{"compound": "ordered In0.5Al0.5S0.25Se0.75", "space_group": "Pm", "method": "r2SCAN+D3(BJ)", "E_f [eV per atom]": -0.80}
{"compound": "RbIn4I5", "space_group": "I4/m", "method": "DFT-HSE06", "E_f [eV per atom]": -0.80}
{"compound": "IrCoPtAl", "space_group": "P4mm", "method": "PET-OMat-S (machine-learned potential)", "E_f [eV per atom]": -0.46}
{"compound": "ZnCd5S2SeTe3", "space_group": "Cm", "method": "rSCAN", "remark": "doubtful: it includes the strain energy of another functional's geometry", "E_f [eV per atom]": -0.65}
{"compound": "Ta6C5N", "space_group": "Amm2", "method": "OFR2", "remark": "doubtful: it includes the strain energy of another functional's geometry", "E_f [eV per atom]": -0.44}
{"compound": "vacancy-ordered double perovskite rubidium hexachlorozirconate", "method": "DFT-r2SCAN", "E_f [eV per atom]": -2.29}
{"compound": "Mg2AgF5", "space_group": "Cmcm", "method": "DFT (LDA)", "E_f [eV per atom]": -3.09}
{"compound": "FeNb2S6", "space_group": "C2/m", "system": "sheet, 1 layer", "method": "DFT-HSE06", "remark": "doubtful: it includes the strain energy of another functional's geometry", "E_f [eV per atom]": -0.90}
{"compound": "YSiTe3", "space_group": "P-31m", "method": "r2SCAN+rVV10", "remark": "doubtful: it includes the strain energy of another functional's geometry", "E_f [eV per atom]": -0.91}
{"compound": "Cu2Sb2Se5", "space_group": "C2/m", "system": "free-standing 2D crystal, layer number N = 1", "method": "r2SCAN+D3(BJ)", "E_f [eV per atom]": -0.09}
{"compound": "ordered TiTa0.25Nb0.75Ru2", "space_group": "R-3m", "method": "DFT-PBEsol", "E_f [eV per atom]": -0.48}
{"compound": "CaCdPb", "space_group": "P-62m", "method": "DFT (LDA)", "remark": "doubtful: it includes the strain energy of another functional's geometry", "E_f [eV per atom]": -0.47}
{"compound": "Co2Ti3Ge4", "space_group": "C2/m", "method": "DFT-r2SCAN", "E_f [eV per atom]": -0.43}
{"compound": "perovskite YRuO3", "method": "MACE-MPA-0 (machine-learned potential)", "E_f [eV per atom]": -2.29}
{"compound": "Pd3AgCu2Au2In4", "space_group": "P3m1", "method": "AM05", "remark": "doubtful: it includes the strain energy of another functional's geometry", "E_f [eV per atom]": -0.21}
{"compound": "ordered K2Na0.5Li0.5BP2", "space_group": "Cm", "method": "MACE-MPA-0 (machine-learned potential)", "E_f [eV per atom]": -0.43}
{"compound": "ordered HgAl0.5Ga1.5Se2", "space_group": "Cm", "method": "DFT (LDA)", "E_f [eV per atom]": -0.42}
{"compound": "MgYPd2", "space_group": "P4/mmm", "method": "PET-OMat-S (machine-learned potential)", "E_f [eV per atom]": -0.79}
{"compound": "Mg2FeGa3", "space_group": "P6_3/mmc", "method": "DFT (LDA)", "remark": "doubtful: it includes the strain energy of another functional's geometry", "E_f [eV per atom]": -0.16}
{"compound": "Rb2NaMnF6", "space_group": "I4/mmm", "method": "DFT-PBEsol", "E_f [eV per atom]": -2.71}
{"compound": "HfTi2C", "space_group": "Cmmm", "method": "DFT-HSE06", "remark": "doubtful: it includes the strain energy of another functional's geometry", "E_f [eV per atom]": -0.52}
{"compound": "Zr2PtGe2", "space_group": "P4/mbm", "method": "r2SCAN+SOC", "remark": "doubtful: it includes the strain energy of another functional's geometry", "E_f [eV per atom]": -0.89}
{"compound": "Ni5PdGe3", "space_group": "Amm2", "method": "optB86b-vdW", "remark": "doubtful: it includes the strain energy of another functional's geometry", "E_f [eV per atom]": -0.31}
{"compound": "LaYAgCu", "space_group": "F-43m", "method": "MS-PBEl", "remark": "doubtful: it includes the strain energy of another functional's geometry", "E_f [eV per atom]": -0.24}